We ran transition-state theory on HSE06-D3(BJ)//r2SCAN+rVV10 on the reaction Si-H* + SiH3(NiPr2) → Si-SiH3* + HNiPr2 (ligand exchange on a hydrogen-ended surface) on Si(110), with one H on each top Si atom (periodic surface cell, 1.25 nm²) (remark: not checked against measurements) and found that its log10 k_ads→TS (k in s⁻¹) at 100 °C is -2.7, its log10 k_ads→TS (k in s⁻¹) at 200 °C is 0.4, its log10 k_ads→TS (k in s⁻¹) at 300 °C is 2.5 and its log10 k_ads→TS (k in s⁻¹) at 400 °C is 3.9.